Computed values

[SevenNet-0 (machine-learned potential)] orthorhombic CsAuMgTe2 in Cmme, orthorhombic, biaxially strained by +1.5% in the (010) plane: mean atomic volume = 39.3 Å³/atom